Simulation summary

BaIn2P2 in P63/mmc, (10-10) surface, ending in In (out of InP) over P (out of InP) and Ba, from the bulk band edges | r2SCAN+rVV10 | electron affinity 2.09 eV
trirutile zinc tantalate, Co on the Zn site | r2SCAN with HSE06 band edges (remark: further charges may be stable) | unpaired electrons (charge +3) 2 | unpaired electrons (charge +2) 1 | unpaired electrons (charge +1) 4 | unpaired electrons (charge 0) 3 | unpaired electrons (charge -1) 2
(001) Nb<sub>2</sub>SiSe<sub>4</sub> surface in P2<sub>1</sub>/c, No. 14, top layer 2 Se, then Nb<sub>2</sub>Si | r2SCAN+rVV10 | outer atoms move out from slab middle (Se) 0.00 Å
(10-11) C14 Os<sub>2</sub>Sm surface, top layer Os, then SmOs | r²SCAN | work function 3.45 eV
(0001) ZnPt<sub>3</sub>Sc<sub>4</sub> surface in R-3m, No. 166, top layer Pt, then Sc | r²SCAN | work function 3.83 eV
(110) Ir<sub>2</sub>La<sub>5</sub> surface in C2/c, No. 15, top layer half a plane of La, then half a plane of La and Ir | r²SCAN | outer atoms move out from slab middle (La) -0.26 Å
monoclinic hafnia in P2<sub>1</sub>/c, No. 14, defect pair of N on the O site and Al on the Hf site | r²SCAN (remark: the host may rearrange around N_O(+3)) | binding energy (positive if they attract) (Al_Hf(-1) + N_O(+3) → Al_Hf–N_O(+2)) 2.79 eV
RhSr<sub>2</sub>SbO<sub>6</sub> in P2<sub>1</sub>/c, No. 14, Si on the Sb site, growth conditions most conducive to defect formation | r2SCAN with HSE06 band edges | formation energy with Fermi level in mid gap 2.92 eV